[r2SCAN meta-GGA] CaRuBN [P4/nmm, No. 129], (100) surface plane, 5.4 Å thick: surface energy = 1.76 J/m²
[MACE-MPA-0 (machine-learned potential)] Pd2AuIn2 [P4/mbm], (100) surface, 7.4 Å film: surface energy = 0.96 J/m²
[PET-OMAD-S (machine-learned potential)] HfZrBiSb [P-3m1, No. 164], (11-20) surface plane, 4.1 Å thick: surface energy = 0.84 J/m²
[PET-OMat-S (machine-learned potential)] TaW4 [I4/m, No. 87], (100) surface plane, 17.8 Å thick: surface energy = 3.45 J/m²
[DFT-LDA] Co4Pt4Ni [I4/mmm, No. 139], (100) surface plane, 7.9 Å thick (remark: doubtful: it includes the strain energy of another functional's geometry): surface energy = 2.77 J/m²
[HISS] ZrNb3C3 [R3m, No. 160], (11-20) surface plane, 6.3 Å thick (remark: doubtful: it includes the strain energy of another functional's geometry): surface energy = 3.19 J/m²
[vdW-DF2] Ni6Zn2Ge [P-62m, No. 189], (10-10) surface plane, 5.9 Å thick (remark: doubtful: it includes the strain energy of another functional's geometry): surface energy = 1.16 J/m²
[MEAM (force field)] Fe3Co5 [P3m1, No. 156], (11-20) surface plane, 4.9 Å thick: surface energy = 2.21 J/m²
[DFT (PBEsol)] Ba2TeH2 [I4/mmm, No. 139], (100) surface plane, 13.0 Å thick: surface energy = 0.79 J/m²
[r2SCAN meta-GGA] KSbF6 [Fm-3m], (001) surface, 13.6 Å film (remark: doubtful: it includes the strain energy of another functional's geometry): surface energy = 0.09 J/m²
[DFT-LDA] Ni2B (dinickel boride) [Pnma, No. 62], (001) surface plane, 6.2 Å thick (remark: doubtful: it includes the strain energy of another functional's geometry): surface energy = 2.63 J/m²
[DFT (PBEsol)] Nb4Ru5Co [C2/m, No. 12], (110) surface plane, 11.9 Å thick: surface energy = 2.93 J/m²